Computed values

Task: estimate the PET-OMAD-S (machine-learned potential) result for orthorhombic Al3PAs2 [Imm2, No. 44].
Answer: volume 22.0 Å^3/atom

Q: What does HSE03 give for Mn substituting for Co in Fe9Co2Pt [P4/mmm] (1 in 4)?
A: The near-Fermi-level density of states (DOS, window half-width ≈ 0.4 eV) is 0.384 states/eV per atom, the spin polarization near the Fermi level is -48.02 %, the total spin magnetic moment of the cell is 61.75 μ_B and the maximum spin magnetic moment on a single atom is 3.527 μ_B.

Q: What does HSE12s give for the (10-10) surface of ScCoGe [P-62m] (5.5 Å film)?
A: The net magnetization is 0.55 μB per atom.

Q: What does HSE06 give for orthorhombic Nb5Tl [Cmmm, No. 65]?
A: The calculated band gap is 0.00 eV.

Q: What does r2SCAN give for a neutral As vacancy in CaSnAs2O8 [C2/m] (48-atom cell)?
A: The total spin magnetic moment of the cell is 1 μ_B and the maximum spin magnetic moment on a single atom is 0.340 μ_B.

Task: estimate the WC result for monoclinic YSc2InN4 [C2/m, No. 12].
Answer: hole effective mass (harmonic mean over directions) 0.561 mₑ

Task: estimate the BEEF-vdW result for a neutral Hf-on-In antisite in HfFeRhIn [F-43m] (32-atom cell).
Answer: near-Fermi-level density of states (DOS, window half-width ≈ 0.4 eV) 0.510 states/eV per atom

Task: estimate the r2SCAN result for neutral rhodium on the tin site (RhSn) in monoclinic RhSn4 [C2/m, No. 12] (30-atom cell, Rh-rich) (remark: doubtful: the cell, or its vacuum, may be too small for this result).
Answer: defect formation energy -0.49 eV

Task: estimate the r2SCAN result for the (10-11) face of rhombohedral Co2PdNi2 [R-3m, No. 166] (4.4 Å film).
Answer: surface formation energy 2.17 J/m^2

Task: estimate the mBEEF result for iridium at the tantalum position (IrTa) in B-tantala [C2/c, No. 15] (25% Ir).
Answer: total spin magnetic moment of the cell 1.998 μ_B and maximum spin magnetic moment on a single atom 1.055 μ_B

Task: estimate the HSE06+D3(BJ) result for neutral tin on the niobium site (SnNb) in rhombohedral NbSn2S6 [R-3, No. 148] (36-atom cell, from the pure elements) (remark: doubtful: it includes the strain energy of another functional's geometry).
Answer: defect formation energy 1.29 eV

Q: What does r2SCAN give for the (100) face of orthorhombic Nb5Fe [Cmmm, No. 65] (6.8 Å film)?
A: The near-Fermi-level density of states (DOS, window half-width ≈ 0.2 eV) is 0.988 states/eV per atom, the spin polarization near the Fermi level is -6.03 % and the maximum spin magnetic moment on a single atom is 2.193 μ_B.